DFT results

[HSE06 hybrid DFT] Bi3Te2Se2 (110) in C2/m, no. 12, 4.2 Å film: electronic density of states near the Fermi level (within about 0.2 eV) = 0.555 states/eV per atom
[DFT-LDA] V2MoFe (110) in Fm-3m, no. 225, 6.2 Å film: electronic density of states near the Fermi level (within about 0.2 eV) = 1.119 states/eV per atom
[DFT (PBEsol)] Ti2Ag3 in P4/nmm, no. 129: electronic density of states near the Fermi level (within about 0.2 eV) = 0.516 states/eV per atom, near-EF spin polarization = 4.91 %, max. atomic spin moment ms = 0.419 μ_B
[r2SCAN meta-GGA] LaY2Cu (110) in P4/mmm, no. 123, 9.9 Å film: electronic density of states near the Fermi level (within about 0.2 eV) = 1.151 states/eV per atom